Computed values

Compound, Functional, Remark, Shortest interatomic distance to Ta at the top of the lowest hopping barrier [Å], Elevation above the unadsorbed surface's outermost atom at the activated state of the easiest hop [Å], Bader charge at the transition state of the lowest-barrier hop [e], Absolute Hirshfeld spin moment of the adatom at the saddle point of the easiest hop [Bohr magnetons]
single chlorine atom on the (110) face of tantalum, r²SCAN+rVV10, -, 2.49, 1.98, -0.70, 0.00
lone Mo atom on otherwise adsorbate-free θ-TaN(0001) with Ta as the outermost layer, rev-vdW-DF2, -, 2.47, 1.92, -0.37, 0.00
single Ru adatom on one layer of pseudomorphic Ta on W(110), r²SCAN+rVV10, the added element's arrangement is assumed, 2.37, 1.86, -0.86, 0.00
a single Mo adatom on Cu(111) with Ta in a quarter of its top layer, r²SCAN+rVV10, functionals disagree on its spin; the added element's arrangement is assumed, 2.28, 1.73, 0.20, 1.91